First-principles data

formula; symmetry; method; result
BaIn2Te4; P4/nbm; DFT-PBEsol; "C13 13.11 GPa; C33 53.55 GPa; C44 12.18 GPa; Poisson's ratio (Voigt–Reuss–Hill average) 0.261; longitudinal sound speed in the polycrystalline material 2.640 km s⁻¹; transverse wave speed c_T in a polycrystalline solid 1.502 km s⁻¹"
YHfCu2; P4/mmm; DFT-PBEsol; "C13 75.00 GPa; C33 164.2 GPa; C44 39.81 GPa; orientationally averaged unscreened plasma frequency 4.155 eV; Drude ħω_p (ab-plane component) 4.485 eV; unscreened plasma frequency along c 3.400 eV"
PtIr2; P-3m1; DFT-PBEsol; "C13 213.6 GPa; C33 608.1 GPa; C44 157.0 GPa; Poisson's ratio (Voigt–Reuss–Hill average) 0.290; longitudinal sound speed in the polycrystalline material 5.100 km s⁻¹; transverse wave speed c_T in a polycrystalline solid 2.772 km s⁻¹"
LaAg2; I4/mmm; DFT-PBEsol; "C13 69.35 GPa; C33 105.6 GPa; C44 29.65 GPa; orientationally averaged unscreened plasma frequency 4.735 eV; Drude ħω_p (ab-plane component) 5.059 eV; unscreened plasma frequency along c 4.009 eV"
ordered Al2CS0.5Se0.5; I-4; DFT-PBEsol; "C13 86.81 GPa; C33 158.1 GPa; C44 90.43 GPa; Poisson's ratio (Voigt–Reuss–Hill average) 0.260; longitudinal sound speed in the polycrystalline material 7.837 km s⁻¹; transverse wave speed c_T in a polycrystalline solid 4.467 km s⁻¹"
LaTiBN; P4/nmm; DFT-PBEsol; "C13 63.34 GPa; C33 290.1 GPa; C44 58.72 GPa; largest single-site spin moment (m_max) 0.628 Bohr magnetons; Poisson's ratio (Voigt–Reuss–Hill average) 0.287; longitudinal sound speed in the polycrystalline material 6.012 km s⁻¹"
YPtAuAg; I-4m2; DFT-HSE06; "C13 108.3 GPa; C33 193.5 GPa; C44 60.93 GPa; Poisson's ratio (Voigt–Reuss–Hill average) 0.355; longitudinal sound speed in the polycrystalline material 3.614 km s⁻¹; transverse wave speed c_T in a polycrystalline solid 1.713 km s⁻¹"
BaGeTe2; R-3m; DFT-PBEsol; "C13 34.41 GPa; C33 69.79 GPa; C44 38.16 GPa; Poisson's ratio (Voigt–Reuss–Hill average) 0.263; longitudinal sound speed in the polycrystalline material 3.537 km s⁻¹; transverse wave speed c_T in a polycrystalline solid 2.005 km s⁻¹"